With ωB97M-V//ωB97X-D3(BJ), we obtain for the gas-phase dissociation NbH⁺ → Nb + H⁺ (remark: not checked against measurements) a dissociation energy at 0 K of 9.19 eV.

With r²SCAN, we obtain for an O atom (bonded to 1 In, 1 Ga and 1 Zn; 3.29 Å from the defect) at an O vacancy holding one H (charge -1; as H on metal; the missing O was bonded to 1 In, 1 Ga and 1 Zn; nearest metals Ga at 1.7 Å, In at 2.1 Å, Zn at 2.5 Å, Ga at 2.9 Å and Ga at 3.1 Å) in amorphous phase of In-Ga-Zn-O with 1:2:1 cation stoichiometry (remark: not checked against measurements; a learned potential made the glass; it may ionize in a larger cell; metals trap two of the electrons, and in HSE06 such forms are almost never as stable as charge +1; without the cell's charged background, about 0.2 eV higher per unit of positive charge; with the core hole its sign may differ) an initial-state O 1s binding-energy shift (relative to its element's mean in the defect-free film) of -0.31 eV and an initial-state O 1s binding-energy shift (relative to the same atom without the defect) of 0.12 eV.

With PBE0-D3(BJ), we obtain for the gas-phase reaction ZrCp(NMe2)3 → ZrCp(NMe2)2 + NMe2 (remark: not checked against measurements) a bond dissociation enthalpy at 298 K of 333.1 kJ/mol and a reaction entropy at 298 K and 1 bar of 200 J/(mol K).

With DLPNO-CCSD(T)/CBS//B3LYP-D4 plus ωB97M-V/SMD solvation, we obtain for acid hydrolysis of the Ge–O bond in Ge(OH)3-OSiH3 (a cluster model of SiGe oxide) with aqueous H3O⁺ (1 M etchant, 3 more waters treated explicitly, associative channel, distinct from the lowest-lying path found) (remark: this method missed its lab check; probably too high, as the hydronium must stay beside the bond) a Gibbs energy barrier at 25 °C (largest rise from the reactants or any minimum reached first) of 75.8 kJ/mol.

With r²SCAN, we obtain for Ag substituted at the W position in non-crystalline W2N (arithmetic mean over sites) (remark: a learned potential made the glass) a Bader charge of Ag of -0.47 e, a Bader volume of Ag of 16.3 Å³, a magnetic moment of Ag of 0.0 μB and a distance from Ag to its nearest atom of 2.54 Å.

With ωB97M-V/SMD//B3LYP-D4, we obtain for the aqueous TaO(OH)2-OTaO(OH)2 + Cl⁻ reaction (Ta–O cleavage, Ta2O5 cluster model) (1 M etchant, 3 more waters treated explicitly, bond from the metal to the incoming group forms first) (remark: this method missed its lab check; the change with temperature is unreliable; the metal has fewer neighbors than in many solids, so may react far more easily than its film; the metal may hold too few waters; ωB97M-V's barriers on metals are below measured ones; forms with a further bridge, which can be much lower, were left out) a Gibbs energy barrier at 80 °C (largest rise from the reactants or any minimum reached first, even off the path) of 64.2 kJ/mol and a log10 of the Eyring rate per bond in s⁻¹ (80 °C, 1 mol/L of etchant) of 3.4.

Calculations on a free-standing (110) film of 3 cation layers cut from monoclinic (P21/c) HfO2 (bare) with r2SCAN+rVV10 (remark: not checked against measurements; it may have no barrier to the lower form; only metastable) yield an effective coordination number in cation layer 1 (counted from the face with the higher vacuum level) of 5.2, an effective coordination number in cation layer 2 (counted from the face with the higher vacuum level) of 6.3 and an effective coordination number in cation layer 3 (counted from the face with the higher vacuum level) of 4.5.

With r²SCAN, we obtain for a hydrogen–phosphorus defect pair (H_i–P_Si) in α-quartz SiO2 (space group P3_221) (charge 0, C1 symmetry, local vibrational mode: the 3rd highest of 6, a bend or wag of H across its bond to P) (remark: may lie within the host's longitudinal optical band) a share of the mode's kinetic energy (on the defect's H) of 0.83, a share of the mode's kinetic energy (on an O 1.60 Å from the defect's P, the higher in share of 2 such) of 0.09, a share of the mode's kinetic energy (on an O 1.60 Å from the defect's P, the lower in share of 2 such) of 0.03 and an angle of the motion from the c axis (for the defect's H) of 73 degrees.

With r2SCAN+rVV10, we obtain for the reaction Al-O + HF → Al-F + H-O of one molecule with one Al-O bond in a-Al2O3 (at one 1.68 Å bond picked for a low product, with the attacked Al bonded to 4 O, and the leaving O to 2 Al at an angle of 125° to the bond, in the product) (remark: a learned potential made the glass; other bonds change too; the molecule falls apart with no barrier; the attacked bond doesn't fully break) a Bader charge of the attacked Al of 2.51 e, a Bader charge of the leaving O of -1.51 e, a Bader charge of the molecule's F of -0.91 e and a Bader charge of the transferred H of 0.65 e.

With r2SCAN+SOC + Boltzmann transport with a constant mean free path, we obtain for Ga3 Ni2 (space group P-3m1) (geometry optimized at the r²SCAN level) (remark: the same calculation in r2SCAN missed its lab check) an apparent carrier density from the size of the mean Hall coefficient at 295 K of 2.86 ×10²² cm⁻³ and a Hall mobility at 295 K per nm of mean free path of 1.64 cm²/(V s).

Calculations on Si–O scission by H3PO4(aq) in the Si(OH)3-OAs(OH)2 cluster representing As-doped oxide (3 extra explicit H2O, [etchant] = 1 M, associative pathway) with ωB97M-V/SMD//B3LYP-D4 (remark: this method missed its lab check) yield a Gibbs energy barrier at 25 °C (largest rise from the reactants or any minimum reached first) of 63.7 kJ/mol, a log10 of the Eyring rate per bond in s⁻¹ (25 °C, 1 mol/L of etchant) of 1.6 and a log10 of the second-order Eyring rate constant per bond in L mol⁻¹ s⁻¹ (25 °C, dilute limit) of 1.6.

With B2GP-PLYP-D3(BJ)//ωB97X-D3(BJ), we obtain for the gas-phase dissociative electron attachment e⁻ + YCl2(NHMe) → YCl(NHMe)⁻ + Cl (remark: not checked against measurements) a thermochemical threshold energy at 0 K of 4.28 eV.